Computed values

When Sr₂BN₂Br (space group R3̄m) is calculated with DFT-r2SCAN, the formation energy from the elements is -1.61 eV per atom.
We ran DFT-r2SCAN on Sc₇In₃N₂ (space group I4/mmm) and found that its formation energy from the elements is -1.09 eV per atom.
When Mn2Zn5 (space group C2/c) is calculated with DFT-r2SCAN, the formation energy from the elements is -0.06 eV per atom.
When GdZnAlGe2 (space group P3m1) is calculated with DFT-PBEsol, the formation energy from the elements is -0.47 eV per atom.
We ran DFT-r2SCAN on Ni2Zn3Si (space group Fd-3m) and found that its formation energy from the elements is -0.33 eV per atom.
We ran DFT-r2SCAN on FeTa2S6 (space group P-31m) and found that its formation energy from the elements is -0.90 eV per atom.
We ran DFT-r2SCAN on ScMn₂Ga₅ (space group P4/mmm) and found that its formation energy from the elements is -0.34 eV per atom.
Measurements on NiSO4 (Cmcm) find a formation enthalpy of -872.9 kJ/mol (298.15 K). When NiSO₄ (space group Cmcm) is calculated with r²SCAN+U, the formation energy from the elements is -1.52 eV per atom.
We ran DFT-r2SCAN on K3NaFe2O8 (space group P-3m1) and found that its formation energy from the elements is -1.55 eV per atom.
We ran DFT-r2SCAN on Li3SrCuN2 (space group Imma) and found that its formation energy from the elements is -0.49 eV per atom.
We ran r²SCAN+U on Cu₂NiSiO₅ (space group C2/c) and found that its formation energy from the elements is -1.50 eV per atom.
We ran DFT-r2SCAN on Ca₂RuIrO₆ (space group C2/m) and found that its formation energy from the elements is -1.98 eV per atom.